Simulation summary

Q: What does r2SCAN+U give for Ti15AlO32 (space group Fmmm)?
A: The net magnetic moment is 0.00 μB per atom.

Q: What does r²SCAN give for Sn2Sr5P6 (space group Pbam)?
A: The net magnetic moment is 0.00 μB per atom.

Task: estimate the r²SCAN result for IrY3 (space group Pnma).
Answer: net magnetic moment 0.00 μB per atom

Task: estimate the r2SCAN+rVV10 result for Mg2SrSe3 (space group P-3m1).
Answer: net magnetic moment 0.00 μB per atom

Task: estimate the r²SCAN result for RuThTe (space group F-43m).
Answer: net magnetic moment 0.00 μB per atom

Task: estimate the r2SCANh result for Zr2LiN3 (space group P-3m1).
Answer: net magnetic moment 0.00 μB per atom

Task: estimate the HSE result for Li3Cu3Zn2Al6SeS13 (space group P2).
Answer: net magnetic moment 0.00 μB per atom

Task: estimate the r²SCAN result for SnKAs (space group P63mc).
Answer: net magnetic moment 0.00 μB per atom

Q: What does r2SCAN+rVV10 give for Y2N (space group R-3m)?
A: The net magnetic moment is 0.00 μB per atom.

Q: What does revTPSS give for Pt5Ag3Ga2 (space group P-6m2)?
A: The net magnetic moment is 0.00 μB per atom.

Q: What does r²SCAN give for TaTiAgO5 (space group C2/m)?
A: The net magnetic moment is 0.00 μB per atom.

Task: estimate the r2SCAN+rVV10 result for LiAlSi2P4 (space group I-4).
Answer: net magnetic moment 0.00 μB per atom

Q: What does r²SCAN give for CuSbTe (space group I41md)?
A: The net magnetic moment is 0.00 μB per atom.

Task: estimate the r2SCAN+rVV10 result for HgV2O6 (space group C2/m).
Answer: net magnetic moment 0.00 μB per atom

Task: estimate the r2SCAN+rVV10 result for trimagnesium diarsenide (space group C2/m).
Answer: net magnetic moment 0.00 μB per atom

Q: What does r2SCAN+rVV10 give for Ga12La5SrBa2 (space group Pmm2)?
A: The net magnetic moment is 0.05 μB per atom.

Task: estimate the HSE result for CuSi2BN4 (space group Pmn21).
Answer: net magnetic moment 0.00 μB per atom

Q: What does r²SCAN give for Ce2HfO5 (space group C2/c) (remark: the magnetic order is undecided)?
A: The net magnetic moment is 0.25 μB per atom.

Task: estimate the HSE result for MgPH (space group C2).
Answer: net magnetic moment 0.00 μB per atom

Task: estimate the r²SCAN result for W2In6TeO18 (space group P321).
Answer: net magnetic moment 0.00 μB per atom

Q: What does r²SCAN give for Pt8Y (space group I4/mmm)?
A: The net magnetic moment is 0.00 μB per atom.

Q: What does HSEsol give for Sn7Cs24P2Te23 (space group P1)?
A: The net magnetic moment is 0.00 μB per atom.

Task: estimate the HSEsol result for Ga18GdB5N24 (space group P1) (remark: the magnetic order is undecided).
Answer: net magnetic moment 0.15 μB per atom

Task: estimate the r2SCANh result for Hg6PbAg12Ge5S24 (space group P1).
Answer: net magnetic moment 0.00 μB per atom